Simulation summary

| Crystal | Space group | Method | Remark | ΔH_mix relative to BaSrTi2O6 (Amm2) and BaSrZr2O6 (Amm2) [meV per atom] |
|---|---|---|---|---|
| BaSrZrTiO6 | Pm, monoclinic | HSE | doubtful: it includes the strain energy of another functional's geometry | 17.67 |